Q: What does r²SCAN give for CeAcSbO2 (I4mm)?
A: The formation enthalpy is -2.9 eV atom⁻¹.

Q: What does r²SCAN give for CaRh3Ga2 (P6/mmm)?
A: The formation enthalpy is -0.7 eV atom⁻¹.

Task: estimate the r²SCAN result for Al<sub>3</sub>Ba<sub>2</sub>Ir<sub>2</sub> (C2/m, No. 12).
Answer: formation enthalpy -0.6 eV atom⁻¹

Q: What does r2SCAN+rVV10 give for C8H8Cl2N4Zn (Ccce)?
A: The formation enthalpy is -0.2 eV atom⁻¹.

Task: estimate the r2SCAN+U result for CoPO4 (Pc).
Answer: formation enthalpy -1.9 eV atom⁻¹

Q: What does r²SCAN give for ScSe (P6<sub>3</sub>/mmc, No. 194)?
A: The formation enthalpy is -1.8 eV atom⁻¹.

Q: What does r²SCAN give for FeIr<sub>2</sub>Zn (P4/mmm, No. 123)?
A: The formation enthalpy is -0.2 eV atom⁻¹.

Task: estimate the r2SCAN+rVV10 result for Cl<sub>4</sub>GaRb (Pnma, No. 62).
Answer: formation enthalpy -1.8 eV atom⁻¹

Task: estimate the r²SCAN result for AgBa<sub>2</sub>Ga<sub>7</sub> (P-4m2, No. 115).
Answer: formation enthalpy -0.5 eV atom⁻¹

Task: estimate the r²SCAN result for Cu<sub>4</sub>LaZn<sub>2</sub> (I4/mmm, No. 139).
Answer: formation enthalpy -0.2 eV atom⁻¹

Task: estimate the r2SCAN+U result for F<sub>7</sub>LiO<sub>3</sub>V<sub>3</sub> (P1, No. 1).
Answer: formation enthalpy -2.9 eV atom⁻¹

Task: estimate the r²SCAN result for Fe<sub>2</sub>TaTi (Fm-3m, No. 225).
Answer: formation enthalpy -0.1 eV atom⁻¹

Task: estimate the r2SCAN+rVV10 result for KScP2Se7 (C2).
Answer: formation enthalpy -0.8 eV atom⁻¹

Q: What does r²SCAN give for ordered NpOBr<sub>0.5</sub>Cl<sub>0.5</sub> (P4mm, No. 99)?
A: The formation enthalpy is -3.1 eV atom⁻¹.

Q: What does r²SCAN give for Y6MgAg5 (Immm)?
A: The formation enthalpy is -0.3 eV atom⁻¹.

Task: estimate the r2SCAN+rVV10 result for Rb5Cr2S6 (C2/c).
Answer: formation enthalpy -1.2 eV atom⁻¹